WSeS [Pc, monoclinic] / vdW-DF3-opt2 / atomic volume: 19.3 Å3/atom